formula, symmetry, functional, result
Cu2AgPSe4, No. 121, HSE06, calculated band gap 1.25 eV
NaH2Cl3, P21/m, r2SCAN+rVV10 shifted to the HSE06 gap, refractive index at long wavelengths 1.57; electronic permittivity 2.47; refractive index at 589 nm 1.59; birefringence at long wavelengths 0.094; birefringence at 589 nm 0.099; Abbe number 51
CoAgTe2, No. 166, r2SCAN+rVV10, "electrons per atom (filled shells, Ag 4d) 9.8; band centre from the Fermi level (filled shells, Ag 4d) -4.78 eV; electrons per atom (filled shells, Co 3d) 7.9; band centre from the Fermi level (filled shells, Co 3d) -2.13 eV; electrons per atom (filled shells, Te 5s) 1.8; band centre from the Fermi level (filled shells, Te 5s) -12.14 eV"
Ag2InGaSe4, I-4, r2SCAN + SOC, valence split off energy 0.21 eV; valence spin splitting 18 meV; valence spin splitting coefficient α 0.33 eV Å; conduction spin splitting 0.00 meV; conduction spin splitting coefficient α 0.10 eV Å
In3Au2AgY3, No. 189, r2SCAN, unscreened plasma energy of free electrons 3.56 eV; least unscreened plasma energy over polarisations 2.03 eV; lowest plasmon 12.32 eV; plasmonic quality −ε1/ε2 at 633 nm 0.08; sunlight absorbed by an opaque piece 41 %; daylight through a 10 nm film 26 %
TiTeSe4, C2/m, r2SCAN+rVV10, bulk over shear modulus 1.49; longitudinal sound speed 3.41 km/s; transverse sound speed 2.03 km/s; mean sound speed 2.25 km/s; Debye temperature 228 K; minimum lattice thermal conductivity 0.48 W/(m K)
Sc5S7, No. 12, r2SCAN, elastic constant (C46) 3.6 GPa
SnPt2CaSi, No. 129, r2SCAN, width of hyperbolic range 0.00 eV; mean interband ε2 from 800 to 2500 nm 33
Ba4TeSeI2, No. 10, r2SCAN+rVV10, "electrons per atom (filled shells, Se 4p) 5.4; band centre from the Fermi level (filled shells, Se 4p) -3.89 eV; electrons per atom (filled shells, I 5p) 5.7; band centre from the Fermi level (filled shells, I 5p) -5.60 eV"
NiPd5Cu2, Pbam, r2SCAN, mean Bader basin volume (Ni) 10.9 Å³; mean Bader basin volume (Pd) 15.3 Å³; mean Bader basin volume (Cu) 11.0 Å³
ZrS2, P63/mmc, r2SCAN+rVV10, electron density of states mass 1.5 m_e; effective density of conduction states at 300 K 4.8e+19 per cm³; distance to the next conduction band 0.24 eV; hole mass 0.72 m_e; hole density of states mass 3.3 m_e; effective density of valence states at 300 K 1.5e+20 per cm³
MgLa2SrN, No. 123, r2SCAN+rVV10, states at the Fermi level per eV per atom of its element (Sr 4d) 0.97; states at the Fermi level per eV per atom of its element (La 5d) 1.55; states at the Fermi level per eV per atom of its element (La 4f) 0.080; states at the Fermi level per eV per atom of its element (N 2p) 0.050
C20H20CuF6N4P, No. 82, r2SCAN+rVV10, electron mass (in the ab plane) 4.2 m_e; electron mass (along c) 11 m_e
Zr2CrAg2S6, No. 13, r2SCAN, "band centre from the Fermi level (filled shells, S 3p) -4.38 eV"
TiInSe2, No. 160, r2SCAN, "electrons per atom (filled shells, In 5s) 1.6; band centre from the Fermi level (filled shells, In 5s) -4.22 eV; electrons per atom (filled shells, In 5p) 1.3; electrons per atom (filled shells, Ti 3d) 2.8; band centre from the Fermi level (filled shells, Ti 3d) -3.00 eV; electrons per atom (filled shells, Se 4p) 4.5"
Ni9FeCr2, No. 123, r2SCAN, absorption of a small sphere in water (400 to 700 nm) 11 μm²/μm³; absorption of a small sphere in water (700 to 1350 nm) 3.5 μm²/μm³